Computed values

crystal, space group, case, theory, remark, result
Pt4Ag, #166, -, r²SCAN, -, net magnetic moment μ 0.00 Bohr magnetons per atom
Cu2Ga2Te3S, #5, "gap: own, wavelength: 589, thickness: 500", "r2SCAN with independent particles and HSEsol's gap, at long wavelengths", -, long-wavelength refractive index (IPA) 3.049; Δn(ω→0) in the IPA 0.031
Sn(OH)Cl, #12, -, DD-r2SCANH with spin-orbit coupling, -, "DD-r²SCANH direct–fundamental gap difference E_g,dir − E_g 0.03 eV"
Hf2AlN MAX phase, #194, -, Boltzmann equation in r2SCAN+rVV10, "without scattering by electrons; metallic, and in good metals electrons carry most of the heat; the lattice part leaves out scattering by electrons, so may be too high", "charge-carrier thermal conductivity LσT at 300 K calculated with r²SCAN 40.00 W/(m·K); κ_ph anisotropy ratio (max/min, 300 K, r2SCAN-BTE) 1.72; lowest principal lattice thermal conductivity at 300 K from the phonon Boltzmann equation with r2SCAN force constants 17.04 W/(m·K); average κ_lat (r2SCAN+vdW, 300 K) 25.26 W/(m·K)"
Rh2In2Sn, #164, -, r²SCAN, -, electron-phonon resistivity at 300 K 11.1 micro-ohm cm
K3AuGe4, #59, -, r²SCAN, -, bulk modulus B 22 GPa
CaVO2, R-3m, -, "r2SCAN, with HSE06's ε∞", -, highest Γ-point phonon frequency including LO–TO splitting 607 cm-1
Cs2Li2As, #166, -, rev-vdW-DF2, -, cell volume per atom 38.8 A^3/atom
SrPd8Cu4, #139, (100) face, r²SCAN, -, surface formation energy 1.43 J/m2
HgGaSbTe, R3m, element: Hg, "r2SCAN, harmonic", -, "minimum optical phonon frequency at q = 0 (r2SCAN, imaginary given as negative) 26 cm-1; highest optical phonon frequency at the Gamma point calculated with r2SCAN without LO/TO splitting 207 cm-1; r2SCAN frequency of the softest cell-doubling mode (imaginary shown as negative) 15 cm-1; largest imaginary phonon frequency (r2SCAN, given as negative, 0 if none) 0 cm-1; max. phonon freq. (r2SCAN) 210 cm-1; r²SCAN mean phonon frequency 112 cm-1"
Ni2Ge3O8, R-3m, -, r2SCAN+U, -, shear modulus G 82 GPa; Young's modulus 203 GPa
SrGaH5, #62, "temperature: 300, mass of: H, mass: 16.0", "Boltzmann equation in r2SCAN, with H's mass set to 16", -, "off-diagonal share of the phonon thermal conductivity at 300 K from r2SCAN Boltzmann transport with one atomic species assigned a different mass 37.00 %; r2SCAN BTE 4ph share of heat-carrying phonon scattering at T = 300 K with mass substitution on one element 34.0 %; mean free path Λ_50 at which the normalized cumulative κ_lat reaches 0.5 (r²SCAN BTE, one element's mass modified, T = 300 K) 3.8 nm; BTE-calculated LTC along the a axis at 300 K using r2SCAN with one element assigned a different mass 0.70 W/(m·K); b-axis lattice thermal conductivity at 300 K (BTE, r2SCAN) with the atomic mass of one element changed 0.96 W/(m·K); κ_ph ∥ c (300 K, phonon BTE, DFT-r2SCAN, modified mass for one element) 0.70 W/(m·K)"